[DFT (r2SCAN)] H_i in a-InGaZnO4, charge -1, hydroxyl O bonded to Zn at 2.02 and 2.14 Å and In at 2.37 Å, next O at 2.26 Å from H (remark: a learned potential made the glass; this method's wavenumbers just missed their lab check): harmonic ν(O-H) = 3731 cm^-1, O–H bond distance = 0.966 Å, Bader charge of the hydrogen atom = 0.56 e